Calculated properties

r2SCAN predicts that Fe₂MnRaO₆ in Cm, No. 8 has an enthalpy of formation of -2.04 eV/atom. PBEsol gives AgN2Cl2 in Pnma an enthalpy of formation of -0.22 eV/atom. r2SCAN predicts that GaNi₄La in Cmmm, No. 65 has an enthalpy of formation of -0.41 eV/atom. r2SCAN+rVV10 predicts that Pb2InF7 in Cm has an enthalpy of formation of -2.69 eV/atom. r2SCAN predicts that Mo₄SnS₈ in F4̄3m, No. 216 has an enthalpy of formation of -0.83 eV/atom. PBEsol predicts that Os₂IrO₆ in P4₂/mnm, No. 136 has an enthalpy of formation of -0.97 eV/atom. r2SCAN gives PdCuK₂F₆ in I4/mmm, No. 139 an enthalpy of formation of -2.25 eV/atom. HSE06 gives MnCa₄O₅ in R3̄m, No. 166 an enthalpy of formation of -2.76 eV/atom. r2SCAN predicts that Be₃Co in Pm3̄m, No. 221 has an enthalpy of formation of -0.17 eV/atom. PBE predicts that IrRuNb₂ in I4/mmm, No. 139 has an enthalpy of formation of -0.34 eV/atom. r2SCAN+U gives Fe₂CdOCl₆ in R3̄, No. 148 an enthalpy of formation of -1.19 eV/atom. r2SCAN gives PbBiO2I in Cmcm an enthalpy of formation of -1.23 eV/atom. r2SCAN gives InScF₆ in R3̄, No. 148 an enthalpy of formation of -3.53 eV/atom. r2SCAN+rVV10 predicts that ZnRb₃Cl₅ in Fm3̄m, No. 225 has an enthalpy of formation of -1.98 eV/atom. PBE gives RhReO2Cl4 in C2/m an enthalpy of formation of -0.92 eV/atom. r2SCAN predicts that CuTl₂F₄ in P2₁/c, No. 14 has an enthalpy of formation of -1.89 eV/atom. PBE gives MoSBr in F-43m an enthalpy of formation of -0.78 eV/atom. r2SCAN+U predicts that Sr₂MnO₄F₂·H₂O in P4̄2₁m, No. 113 has an enthalpy of formation of -2.32 eV/atom. r2SCAN gives FeNb in Pm3̄m, No. 221 (spin-unpolarized) an enthalpy of formation of 0.29 eV/atom. r2SCAN+rVV10 gives CsPb3(B3O6)(SO4)2 in P3m1 an enthalpy of formation of -1.90 eV/atom. r2SCAN predicts that TlCa₃N in Pm3̄m, No. 221 has an enthalpy of formation of -0.77 eV/atom. r2SCAN+U predicts that FeMnCl₄ in P2₁2₁2, No. 18 has an enthalpy of formation of -1.40 eV/atom. PBE predicts that NaLa2FeO6 in P21/c has an enthalpy of formation of -2.42 eV/atom. r2SCAN gives TcZn₂O₄ in C222₁, No. 20 an enthalpy of formation of -1.63 eV/atom. r2SCAN+U predicts that CoRb₂F₆ in Fm3̄m, No. 225 has an enthalpy of formation of -2.50 eV/atom. r2SCAN predicts that Cr₄FeNiS₈ in P2/m, No. 10 has an enthalpy of formation of -0.89 eV/atom. r2SCAN predicts that Pt₄Mn₃CaO₁₂ in Im3̄, No. 204 has an enthalpy of formation of -1.28 eV/atom. r2SCAN+rVV10 predicts that HgLu₂Te₄ in Fd3̄m, No. 227 has an enthalpy of formation of -1.13 eV/atom. r2SCAN gives TiRh₃Te₆ in P3̄1c, No. 163 an enthalpy of formation of -0.56 eV/atom. r2SCAN+rVV10 gives Cs3AuF6 in I4/m an enthalpy of formation of -2.34 eV/atom. r2SCAN gives MnV₂ in I4/mmm, No. 139 an enthalpy of formation of -0.14 eV/atom. r2SCAN+U predicts that Tc₂NiMgO₆ in R3̄, No. 148 has an enthalpy of formation of -1.90 eV/atom.